At the PET-OMat-S (machine-learned potential) level, a neutral barium self-interstitial in Ba$_{2}$TiSnO$_{6}$ in Amm2 (30-atom cell, from the pure elements) shows a defect formation enthalpy ΔH$_{f}$ of 8.40 eV. At the N12 level, Hf$_{2}$WAl$_{2}$Ga in C2/m shows a volume per atom of 17.1 Å³/atom.